First-principles data

[PBEsol] Sn3C2Ge (Imm2): calculated density = 6.477 g/cm^3, average nearest-neighbor distance = 2.259 Å, a-axis length = 3.755 Å, b-axis lattice constant = 11.43 Å, unit-cell edge length c = 5.411 Å, mean distance between the Sn site and its first-shell neighbors = 2.221 Å